Simulation summary

| Crystal | Case | Method | Remark | Result |
|---|---|---|---|---|
| single Co atom adsorbed on Ti(0001) | - | RPBE | the same calculation in r2SCAN+rVV10 missed its lab check on barriers; the adatom is metastable, as it's lower once it enters or rearranges the surface; functionals disagree on its spin | adatom–substrate atom exchange barrier 1.333 eV |
| regular Si–Si bond with an extra S near the interface of SiO₂ on Si₀.₇₅Ge₀.₂₅(001) strained to the silicon lattice | 1.6 Å into the Si0.75Ge0.25 from interface 1 | HISS | one site in one model; not checked against measurements | S binding energy at fixed charge state q = 0 (free-atom reference, positive = bound) 3.47 eV; S BE w.r.t. isolated atom (Fermi level at Si₀.₇₅Ge₀.₂₅ VB maximum, positive = bound) 3.47 eV; BE w.r.t. free S atom (positive = bound, midgap EF in Si₀.₇₅Ge₀.₂₅) 3.47 eV; E_bind(S) (isolated-atom reference, exothermic positive, EF = E_CBM of Si₀.₇₅Ge₀.₂₅) 3.47 eV |